SG4 run on tetragonal InPt2Mg3 (No. 123) finished: formation energy = -0.58 eV per atom
PBEsol run on trigonal RhNaS2 (No. 164) finished: elastic Debye temperature = 368.2 K
r2SCAN run on rhombohedral ordered NbGa0.5Al1.5 (No. 166), using the Hf2GaAl3 cell parameters finished: lowest optical phonon at the zone centre (negative if imaginary) = 78.83 cm⁻¹
HSE06+BSE run on alpha-aluminium trifluoride (No. 167) finished: binding energy of the lowest direct exciton = 1.849 eV, energy of the lowest bright exciton = 8.998 eV, refractive index at 589 nm with excitons = 1.425 [expt.: refractive index = 1.385]
optB88-vdW run on SrMgAg5 (I-4m2), -1.5% uniaxial strain along [001] finished: density of states within about 0.2 eV of the Fermi level = 0.374 states/eV per atom
r2SCAN run on V2B3 (Cmcm), +1% biaxial strain in the (001) plane finished: density of states within about 0.2 eV of the Fermi level = 0.388 states/eV per atom, energy relative to the unstrained cell = 3.524 meV/atom, mean in-plane stress, positive in tension = 6.652 GPa
vdW-DF2 run on rhombohedral CuSr (No. 166) finished: theoretical band gap = 0.00 eV
HSE06 run on MgCd2HgTe4 (P-42m), at 2 GPa finished: lowest optical phonon at the zone centre (negative if imaginary) = 23.26 cm⁻¹
LDA run on tetragonal Au2Hf (No. 139) finished: theoretical band gap = 0.00 eV
r²SCAN+rVV10 run on rhombohedral CuCo3Ta2 (No. 166), +4.5% shear deformation between [0001] and [1-100] finished: density of states within about 0.2 eV of the Fermi level = 0.898 states/eV per atom, energy relative to the unstrained cell = 8.862 meV/atom, shear stress = 5.119 GPa
MACE-MPA-0 (machine-learned potential) run on rhombohedral trinickel carbide, ε_biax = +2.4% in the (0001) plane, all other strains zero finished: lowest optical phonon at the zone centre (negative if imaginary) = 110.5 cm⁻¹
r2SCAN run on LaAuPdGe2 (I-4m2) finished: formation energy = -0.78 eV per atom